Q: What does r2SCAN give for rhombohedral SrCs₄F₆ (space group R3̄c)?
A: The valence-band separation Ev1 − Ev2 is 0.00 eV.

Task: estimate the r2SCAN result for orthorhombic In₂TeO₆ (space group Pnnm).
Answer: compression modulus 121 GPa

Q: What does r2SCAN give for orthorhombic Pt₂La₂Ge (space group Immm)?
A: The absorption cross section per unit volume of a small sphere in water from 400 to 700 nm is 15 μm²/μm³ and the absorption cross section per unit volume of a small sphere in water from 700 to 1350 nm is 4.8 μm²/μm³.

Task: estimate the r2SCAN result for orthorhombic Ga₅Ge (space group Cmmm).
Answer: mean atomic volume 18.1 Å³/atom

Q: What does r2SCAN give for MgZrRuRh (space group P4mm)?
A: The formation energy per atom is -0.60 eV atom⁻¹.

Task: estimate the r²SCAN+rVV10 result for orthorhombic Cd₂KCl₅ (space group Cmcm).
Answer: energy above the convex hull 36 meV/atom, cohesive energy of the solid 2.90 eV atom⁻¹ and crystallographic density Dx 3.56 g/cm3

Task: estimate the r²SCAN+U+rVV10 result for triclinic CrGaF₃ (space group P1̄).
Answer: F 2p PDOS per atom integrated over occupied states 5.6 and centroid of the occupied F 2p PDOS (E_VBM = 0) -6.04 eV

Q: What does r²SCAN+U give for Ba2Gd2Co4O11 (space group P2/m) (remark: metallic, and in good metals electrons carry most of the heat)?
A: The bulk modulus divided by modulus of rigidity is 1.97, the vl is 5.90 km/s, the sound velocity vT (shear mode) is 3.24 km/s, the mean sound velocity vm is 3.61 km/s, the Debye temperature θD is 467 K and the glass limit of κ_lat is 1.3 W/(m K).